Task: estimate the r²SCAN result for an In atom (neighbours O at 2.11, 2.20, 2.20 and 2.23 Å; H at 1.80 Å; nearest metal In at 3.14 Å; 1.8 Å from the defect) at an O vacancy holding one H (charge +1; as H on metal; the missing O was bonded to 3 In and 1 Zn; nearest metals In at 2.3 Å, In at 2.4 Å, In at 2.4 Å, Zn at 2.7 Å and In at 2.9 Å) in amorphous indium-zinc oxide (2:1 In:Zn) (remark: such values missed their lab check, which had only other elements; a learned potential made the glass; the structure isn't a minimum in HSE06; includes a lasting rearrangement of the glass).
Answer: QCC C_Q for In-115 -233 MHz and η (EFG) 0.31